First-principles data

The (331) surface of Mn2FeSi in F-43m was studied in DFT-PBEsol, where its γ_surf equals 3.14 J/m2.